DFT results

| compound | space group | case | method | remark | result | observed |
|---|---|---|---|---|---|---|
| post-perovskite magnesium metagermanate | Cmcm | - | PBEsol | - | onset of strong absorption (10 per μm) 4.404 eV; reflectance at 589 nm 12.22 %; refractive index at 589 nm 2.075; extinction coefficient at 589 nm 0.000; refractive index at 193 nm 2.347; extinction coefficient at 193 nm 0.395 | MgGeO3 (phase not stated): refractive index = 1.741 (at 589 nm, least principal value) |
| orthorhombic BaCaTi2O6 | Amm2 | +3% biaxial strain parallel to (010), zero out-of-plane strain | rigid-ion Morse (force field) | doubtful | energy relative to the unstrained cell 25.37 meV/atom; mean in-plane stress, positive in tension 10.40 GPa | - |
| monoclinic Li4LuSc3Te8 | C2/m | - | HISS+SOC | - | mean electron mass 0.39 m_e | - |
| monoclinic NaCuMnSe2 | Cm | (001) in-plane biaxial strain of +1.6% | N12 | - | net moment 0.00 μB/atom | - |